- amorphous InGaZnO4 of low density (4.75 g/cm³), O atom (neighbours Ga at 1.86 Å (which has 3 O), Zn at 1.95 Å (4 O), In at 2.16 Å (5 O); 2.8 Å from the defect) at an O vacancy holding two H (charge 0; as two H on metals; the missing O was bonded to 2 In, 1 Ga and 1 Zn; nearest metals Zn at 2.0 Å, Ga at 2.4 Å, In at 2.5 Å, In at 2.5 Å and Ga at 3.3 Å): HSE06 on r2SCAN geometries (remark: such values missed their lab check; a learned potential made the glass; the sign means little, as η is near 1) nuclear quadrupole coupling constant C_Q of ¹⁷O 2.61 MHz, quadrupole asymmetry parameter η 0.98
- a-InGaZnO (In:Ga:Zn = 1:3:2), O atom (bonded to 1 In, 2 Ga and 1 Zn at 1.93 to 2.24 Å), defect-free, quenched sample 3: r2SCAN with semicore states (remark: such values missed their lab check; a learned potential made the glass; the sign means little, as η is near 1) nuclear quadrupole coupling constant C_Q of ¹⁷O -2.53 MHz